Computed values

- amorphous In-Ga-Zn oxide (In:Ga:Zn = 1:3:6), O atom (bonded to 1 Ga and 3 Zn; 3.15 Å from the defect) at interstitial H (charge -1; as H on metal; nearest metals Zn at 1.7 Å, Zn at 1.9 Å, Zn at 2.0 Å, Zn at 3.1 Å and Zn at 3.4 Å): r²SCAN (remark: not checked against measurements; a learned potential made the glass; usually not the lowest form at this charge; includes a lasting rearrangement of the glass; without the cell's charged background, about 0.2 eV higher per unit of positive charge; with the core hole its sign may differ) initial-state O 1s binding-energy shift (relative to its element's mean in the defect-free film) 0.09 eV, initial-state O 1s binding-energy shift (relative to the same atom without the defect) 0.02 eV
- reaction of HF with In(OH)2(H2O)–AsH2 (model compound for InAs) that cleaves the In–As linkage in aqueous solution, 6 additional explicit water molecules, 1 M etchant, pathway in which the metal first binds the incoming group: ωB97M-V/SMD//B3LYP-D4 (remark: this method missed its lab check; includes the metal's uptake of water; the metal may hold too few waters) electronic energy of the reactant complex relative to the separated reactants -122.0 kJ/mol, electronic energy of the first transition state relative to the separated reactants (H transfer) -19.8 kJ/mol, electronic energy of the first intermediate relative to the separated reactants (with the bond whole and no new group other than water on the metal) -59.8 kJ/mol, electronic energy of the second transition state relative to the separated reactants (In-F forms) -41.2 kJ/mol, electronic energy of the second intermediate relative to the separated reactants (with the bond whole and a new group other than water on the metal) -79.3 kJ/mol, electronic energy of the third transition state relative to the separated reactants (In-As breaks) -60.4 kJ/mol
- hydroxylated (111) surface of bixbyite-type In2O3, bearing 3.4 bridging OH groups per square nanometre, reaction O-SnMe(NMe2)2* + H2O → O-SnMe(NMe2)(OH)* + HNMe2 (co-reactant's ligand exchange; following O-H* + SnMe(NMe2)3 → O-SnMe(NMe2)2* + HNMe2; the grafted Sn is bonded to one O of the surface), 1.78 nm² simulation cell: transition-state theory on rev-vdW-DF2//r2SCAN+rVV10 (remark: r2SCAN+rVV10 missed its lab check on barriers; the barrier may be largely the molecule's release from another site) log10 of the rate of crossing the barrier in s⁻¹ (from the gas at 1 Torr, per free site, 100 °C) 4.9, log10 of the rate of crossing the barrier in s⁻¹ (from the gas at 1 Torr, per free site, 200 °C) 4.1, log10 of the rate of crossing the barrier in s⁻¹ (from the gas at 1 Torr, per free site, 300 °C) 3.6, log10 of the rate of crossing the barrier in s⁻¹ (from the gas at 1 Torr, per free site, 400 °C) 3.3, log10 of the rate constant of crossing the barrier in s⁻¹ (from the adsorbed state, 100 °C) 7.2, log10 of the rate constant of crossing the barrier in s⁻¹ (from the adsorbed state, 200 °C) 8.4
- Rh(PF3)_ad on the RhAl(110) facet terminated by both Al and Rh in the presence of 11.9 preadsorbed aluminum atoms per nm², periodic surface cell of 1.01 square nanometres: optB88-vdW//rev-vdW-DF2 (remark: the same calculation in rev-vdW-DF2 missed its lab check on clean surfaces) formation energy (against Rh(s), HF(g), PH3(g) and H2(g)) -4.41 eV, change in adsorption energy from the clean surface (positive if weaker) -2.02 eV
- amorphous In-Zn oxide (In:Zn = 1:1), O atom (bonded to 2 In and 2 Zn; 3.03 Å from the defect) at an O vacancy with one H 3.6 Å away (charge -1; as H on metal; the missing O was bonded to 1 In and 3 Zn; the metals nearest to the vacant site are In at 2.0 Å, Zn at 2.1 Å, In at 2.4 Å, In at 2.6 Å and Zn at 3.1 Å): r²SCAN (remark: such values missed their lab check; a learned potential made the glass; it may ionize in a larger cell; metals trap two of the electrons, and in HSE06 such forms are almost never as stable as charge +1) quadrupole coupling C_Q of ¹⁷O -2.43 MHz, field-gradient asymmetry η 0.61
- reaction SiH4* → SiH3* + H* on Ni/Si-terminated NiSi(111) with 1.9 dmap (1-dimethylamino-2-propoxide) per nm² preadsorbed, 1.54 nm² cell, dmap: 1-dimethylamino-2-propoxide: rev-vdW-DF2 (remark: this method missed its lab check on clean surfaces' barriers; the layer rearranges into a lower form than its reference; the layer has a lower arrangement that the search missed) reverse activation barrier from the separately adsorbed products 1.47 eV
- bare m-HfO2(-111), gain peak (mostly the symmetric C-H stretch of CH3 bonded to N; the lower in wavenumber of 2 such) in the infrared difference spectrum (after less before, reacting groups only, field normal to the surface, 20 cm-1 line width) of the step SiMe2(NMe2)2 → SiMe2(NMe2)* + NMe2*, slab model with a cell area of 1.3 nm²: r2SCAN+rVV10 (remark: not checked against measurements; the product may have lower forms) infrared intensity gained (per cell, as that of one line of the same height) 91 km/mol
- amorphous In-Ga-Zn oxide (In:Ga:Zn = 2:1:3), O atom (bonded to 1 In, 2 Ga and 1 Zn; 3.52 Å from the defect) at an O vacancy holding one H (charge +1; as H on metal; the missing O was bonded to 1 In, 1 Ga and 2 Zn; nearest metals Zn at 1.8 Å, Zn at 1.9 Å, In at 2.2 Å, Ga at 2.3 Å and Zn at 3.4 Å): r²SCAN (remark: such values missed their lab check; a learned potential made the glass) quadrupole coupling C_Q of ¹⁷O 2.28 MHz, field-gradient asymmetry η 0.82
- gaseous Rh(OH), name: hydroxorhodium: binary-encounter-Bethe (BEB) theory on Hartree-Fock orbitals with an ωB97M-V threshold (remark: not checked against measurements) electron-impact ionization rate coefficient (Maxwellian electrons, kT = 2 eV) 3e-16 m³/s
- gaseous Mo(CH3N(CH3)NH)I3: PBE0-D3(BJ)//ωB97X-D3(BJ) (remark: the singlet is spin-contaminated, so the true gap may be twice this) energy of the singlet relative to the triplet 31.6 kJ/mol
- protolytic elimination of HF from WO(NH2)3F + NH3 to form WO(NH2)4 in the gas phase: transition-state theory with Eckart tunneling on ωB97M-V//ωB97X-D3(BJ) (remark: this method missed its lab check on rates) log10 of the rate constant in cm³ molecule⁻¹ s⁻¹ (100 °C, high-pressure limit) -26.0, log10 of the rate constant in cm³ molecule⁻¹ s⁻¹ (200 °C, high-pressure limit) -22.7, log10 of the rate constant in cm³ molecule⁻¹ s⁻¹ (300 °C, high-pressure limit) -20.9, log10 of the rate constant in cm³ molecule⁻¹ s⁻¹ (400 °C, high-pressure limit) -19.7
- pristine Ir(111), ordered monolayer of the phosphonic acid C11H23O3P (R-PO(OH)2 → RPO3H* + ½ H2, R = undec-10-enyl), 1-molecule cell, 3.93 molecules/nm²: r2SCAN+rVV10 on rev-vdW-DF2 geometries (remark: this kind of calculation missed its lab check; such changes were mostly too negative) change in work function on coating -1.82 eV
- near-interfacial Ge DB with three back bonds to Si in a stack of SiO2 on strain-relaxed (001) Si0.75Ge0.25, 0.5 Å into the Si0.75Ge0.25 from interface 2, total charge 0, reaction: Ge• + HCl → Ge-Cl + H: r²SCAN (remark: one path at one site in one model; the released atom ends up bonded, not free; not checked against measurements) energy of the initial state relative to the neutral dangling bond alone and HCl in the gas -0.02 eV, energy of the transition state relative to the neutral dangling bond alone and HCl in the gas 0.81 eV, energy of the final state relative to the neutral dangling bond alone and HCl in the gas 0.07 eV
- bixbyite Y2O3, N-on-O substitution, net magnetization 1 μB (q = +4), 2 μB (q = +3), metastable geometry for q = +3: r²SCAN (remark: it has rearranged away from the named sites; one charge is never the lowest (negative U); a lower electronic state was found; the host also self-traps holes; such barriers missed their lab check, and real ones can be far lower) classical capture barrier from the configuration-coordinate curves (hole capture at charge +3) 0.34 eV, Marcus capture barrier (hole capture at charge +3) 0.29 eV
- Si2N2O (space group Cmc21), Al on Si's site next to N on O's site, in its lowest form at each charge: r²SCAN (remark: the pair may not be bound; the supercell may bias an open shell's anisotropy; not checked against measurements) lowest principal value of the elastic dipole (positive if it expands the crystal) (charge -1, Fermi level at the valence band top) 7.9 eV, middle principal value of the elastic dipole (positive if it expands the crystal) (charge -1, Fermi level at the valence band top) 10.1 eV, highest principal value of the elastic dipole (positive if it expands the crystal) (charge -1, Fermi level at the valence band top) 13.1 eV
- wurtzite AlN, Be-on-Al substitution, spin-polarized, total moment 1 μB at charge state 0 and 0 μB at charge state -1: r²SCAN (remark: such energies were too low in their lab check) vertical emission energy if radiative (electron capture at charge 0) 3.21 eV, vertical photoionization energy (hole release from charge 0) 1.70 eV
- one In atom on free-standing pristine monolayer WSe2 in the 1H phase, under 4% biaxial tension: HSE06+rVV10 on r2SCAN+rVV10 geometries (remark: the same calculation in r2SCAN+rVV10 missed its lab check) binding energy (at its deepest site, against the free atom, positive if bound) 1.50 eV, energy relative to the free atom (at the transition state for passing through) 1.97 eV
- acid hydrolysis of the Si–Br bond in Si(SiH3)3–Br (a cluster model of halogen-etched silicon) by H3O⁺ in aqueous solution, 1 M etchant, 4 more waters treated explicitly, associative channel: LC-ωPBE-D3(BJ)/SMD//B3LYP-D4 (remark: this method missed its lab check; probably too high, as the hydronium must stay beside the bond) Gibbs energy of the reactant complex relative to the separated reactants (25 °C) 31.2 kJ/mol, Gibbs energy of the intermediate relative to the separated reactants (adduct, 25 °C) 39.3 kJ/mol, Gibbs energy of the product complex relative to the separated reactants (25 °C) 47.9 kJ/mol
- atomic N adsorbed on GaN(0001), with three F for every four top Ga atoms, coverage 0.95 per nm²: ωB97M-V//r2SCAN+rVV10 (remark: not checked against measurements; the slab has an unscreened polarization field; a bond of the surface opens) adsorption energy (negative if bound) -1.89 eV, adsorption energy (against half a free N2 molecule) 3.12 eV
- hydroxylated α-cristobalite SiO2(101) (single silanols, 4.9 OH/nm²), band of the twist of CH2 bonded to C and N (mixed with the rock of CH3 bonded to C; one mode per cell) at the reacting site after the step O-SiMe3* + SiH2(NEt2)2 → O-SiH2(NEt2)* + SiMe3(NEt2) (earlier: SiMe3(NMe2) binds at O-H and loses NMe2 as HNMe2), slab model with a cell area of 1.6 nm²: r2SCAN+rVV10 (remark: the product may have lower forms) share of the named motion in the band 76 %
- Zr (space group P63/mmc), Sc in solid solution: RPBE on r2SCAN geometries (remark: the same calculation in r2SCAN missed its lab check on differences between solutes) equilibrium activation energy of diffusion by vacancies, from its most stable site 2.73 eV
- beta-Si3N4, Hf-on-Si substitution neighboring a N vacancy, on N bonded to 3 Si at 1.73 Å on average, magnetization 0 μB per cell at charge +3 and 1 μB per cell at charge +2, not the lowest-energy form at charge +2: HISS (remark: one charge is never the lowest (negative U); such values missed their lab check) vertical emission energy if radiative (electron capture at charge +3) 4.12 eV, vertical photoionization energy (hole release from charge +3) 2.50 eV
- C (space group Fd-3m), interstitial Cu, charge -2, 1 unpaired electron, no free-carrier scattering: HSE06 (partly with r2SCAN force constants) + T-matrix and Boltzmann transport (remark: the same calculation in r2SCAN missed its lab check on dopants that give free carriers; leaves out scattering by the defect's spin or reorientation; from a small supercell, whose images affect the defect strongly) lattice thermal conductivity at 300 K (1e17 defects/cm³) 2570 W/(m K), lattice thermal conductivity at 300 K (1e18 defects/cm³) 2300 W/(m K), lattice thermal conductivity at 300 K (1e19 defects/cm³) 1310 W/(m K), lattice thermal conductivity at 300 K (1e20 defects/cm³) 372 W/(m K)
- a-Ga-Zn-O (cation ratio Ga:Zn = 1:1), O atom (bonded to 2 Ga and 1 Zn; 3.10 Å from the defect) at an O vacancy (charge +2; the missing O was bonded to 2 Ga and 2 Zn; nearest metals Ga at 1.8 Å, Ga at 2.0 Å, Zn at 2.1 Å, Zn at 2.6 Å and Zn at 3.4 Å): r²SCAN (remark: such values missed their lab check; a learned potential made the glass) quadrupole coupling C_Q of ¹⁷O 4.64 MHz, field-gradient asymmetry η 0.06
- amorphous In-Zn oxide (In:Zn = 1:5), Zn atom (bonded to 4 O and 1 H; to 4 O without the defect; 2.11 Å from the defect) at interstitial H (charge -1; as H on metal; nearest metals Zn at 1.7 Å, Zn at 1.7 Å, Zn at 2.1 Å, Zn at 2.6 Å and In at 3.1 Å): r²SCAN (remark: such values missed their lab check; a learned potential made the glass; usually not the lowest form at this charge) quadrupole coupling C_Q of ⁶⁷Zn 21.9 MHz, field-gradient asymmetry η 0.55
- MoBr4* + H* → MoBr3* + HBr* on the Si-terminated (10-11) surface of hexagonal MoSi2: r2SCAN+rVV10//rev-vdW-DF2 (remark: the same calculation in rev-vdW-DF2 missed its lab check; the surface itself rearranges; only an estimate, as no saddle converged; further bonds break past the saddle) activation barrier from the separately adsorbed reactants 1.90 eV
- bare Rh(111) surface, gain peak (mostly the rock of CH3 bonded to C) in the infrared difference spectrum (after less before, reacting groups only, field normal to the surface, 20 cm-1 line width) of the step ZnEt2 → ZnEt* + Et*, slab model with a cell area of 1.0 nm²: r2SCAN+rVV10 (remark: not checked against measurements; the product may have lower forms) infrared intensity gained (per cell, as that of one line of the same height) 50 km/mol
- step HCOOH* → COOH* + H* on DMBD-precovered Ru(0001) (1.3 DMBD/nm²), 1.59 nm² cell, dmbd: 2,3-dimethylbutadiene: rev-vdW-DF2 (remark: this method missed its lab check on clean surfaces' barriers) activation barrier from the adsorbed reactant 0.28 eV, reverse activation barrier from the separately adsorbed products 1.23 eV
- monoclinic ZrO2 (space group P21/c), C on O's site next to Si on Zr's site, charge -2, at a 4-fold site of O, C1 symmetry: r²SCAN (remark: the structure may be metastable in r2SCAN) mean distance from Si to 3 O neighbours (for the defect's Si) 1.682 Å, bond length C-Si (at the defect) 1.817 Å, net spin moment 0 μB
- pristine Pt(111), C atom (in CO; bonded to O, and to 3 Pt of the surface) of the adsorbed product of the step CCTBA → CO* + C11H10Co2O5* (CCTBA dissociates at its Co-C bond), areal coverage of 0.94 per square nanometer: RPBE ΔSCF on r2SCAN+rVV10 geometries (remark: its lab check passed, but had no case like this; the program warned about the relaxation's electronic state; the product may have lower forms) core-level C 1s binding energy (from the Fermi level, calibrated to one measured line) 285.68 eV
- reaction Zr(CH3O)(MeCp)2(CH3)* → Zr(MeCp)2(CH3)* + CH3O* on Si-terminated ZrSi2(021) (axes c < a < b): RPBE//rev-vdW-DF2 (remark: an earlier saddle may be higher; only an estimate, as no saddle converged) activation barrier from the adsorbed reactant 1.21 eV, energy of the transition state relative to the gas-phase reactant 1.26 eV
- a-In-Ga-O (cation ratio In:Ga = 1:2), Ga atom (neighbours O at 1.82, 1.86 and 1.86 Å; H at 1.61 Å; nearest metal Ga at 3.02 Å; 1.61 Å from the defect) at an O vacancy holding one H (charge -1; as H on metal; the missing O was bonded to 3 Ga; nearest metals Ga at 1.9 Å, Ga at 2.1 Å, Ga at 2.4 Å, Ga at 2.7 Å and Ga at 3.4 Å): r²SCAN (remark: such values missed their lab check; a learned potential made the glass; it may ionize in a larger cell; metals trap two of the electrons, and in HSE06 such forms are almost never as stable as charge +1) quadrupole coupling C_Q of ⁷¹Ga 12.3 MHz, field-gradient asymmetry η 0.79